{"formula": "monoclinic HfO2(010) between TiN(001) electrodes with 7.5 more O per nm²", "case": "mean line of the regular N atoms inside the electrode in a stack", "xc": "PBEsol on r2SCAN geometries", "remark": "one small model of the interface", "standard deviation over atoms of the initial-state N 1s shift [eV]": 0.08}
{"formula": "TiN(001)/m-ZrO2(010)/TiN(001) stack", "case": "mean line of the regular N atoms inside the electrode in a stack", "xc": "PBEsol on r2SCAN geometries", "remark": "one small model of the interface; the stack has a lower, rebuilt form", "standard deviation over atoms of the initial-state N 1s shift [eV]": 0.03}
{"formula": "pseudomorphic Al0.25Ga0.75N/GaN(0001)", "case": "mean line of the regular N atoms inside the Al0.25Ga0.75N in a stack", "xc": "PBEsol on HSE06 geometries", "remark": "one small model of the interface; the alloy is an ordered stand-in", "standard deviation over atoms of the initial-state N 1s shift [eV]": 0.03}
{"formula": "Si3N4 on (1-100) GaN", "case": "mean line of the regular N atoms inside the amorphous Si3N4 in a stack", "xc": "PBEsol on HSE06 geometries", "remark": "one small model of the interface", "standard deviation over atoms of the initial-state N 1s shift [eV]": 0.28}
{"formula": "TiN(001)/a-Al2O3/TiN(001) (+5.2 O/nm²)", "case": "mean line of the regular N atoms inside the electrode in a stack", "xc": "PBEsol on r2SCAN geometries", "remark": "one small model of the interface; the stack has a lower, rebuilt form", "standard deviation over atoms of the initial-state N 1s shift [eV]": 0.02}